According to PBEsol, orthorhombic SrPb4Se5 (space group Immm, orthorhombic) has a bulk modulus B0 of 52 GPa.
According to MACE-MPA-0 (machine-learned potential), monoclinic Ca2HfSnO6 (space group C2/m, monoclinic) has a bulk modulus B0 of 153 GPa.
According to PBEsol, orthorhombic ScAgGa (space group Imm2, orthorhombic) has a bulk modulus B0 of 95 GPa.
At the PBEsol level, orthorhombic SrGeSn2O6 (space group Imm2, orthorhombic) (remark: doubtful: this method may have relaxed the cell to another structure than the given one) shows a bulk modulus B0 of 127 GPa.
At the PBEsol level, CuPbBi (space group F-43m) shows a bulk modulus B0 of 64 GPa.
At the PBEsol level, rhombohedral TaTiMoP3 (space group R3, rhombohedral) shows a bulk modulus B0 of 199 GPa.
At the MACE-MPA-0 (machine-learned potential) level, rhombohedral CaBi2ZrO6 (space group R-3, rhombohedral) shows a bulk modulus B0 of 87 GPa.
According to PBEsol, rhombohedral LaAuPdIn (space group R3m, rhombohedral) has a bulk modulus B0 of 81 GPa.